| formula | system | functional | remark | harmonic vibrational frequency [cm^-1] |
|---|---|---|---|---|
| (101) surface of α-cristobalite SiO$_2$ with 4.9 Q³ silanols/nm² | loss peak (mostly the O-H stretch of weakly hydrogen-bonded OH bonded to Si) in the infrared difference spectrum (after less before, reacting groups only, field normal to the surface, 20 cm-1 line width) of the step O-Ru(C5H5)* + H2O → O-Ru(OH)* + CpH (earlier: RuCp2 binds at O-H and loses Cp as CpH), slab model with a cell area of 1.6 nm² | r2SCAN+rVV10 | such values missed their lab check in r2SCAN+rVV10; the product may have lower forms | 3669 |